Calculated properties

| Crystal | Case | Functional | Remark | Mean separation of the defect's carbon atom from 2 neighbouring carbon atoms [Å] |
|---|---|---|---|---|
| cubic diamond (C) | native C interstitial paired with a substitutional Mg dopant, charge state -2, C1 symmetry, close to Cs | RPBE at r²SCAN's lattice | the defect has a further local mode, which wasn't calculated | 1.534 |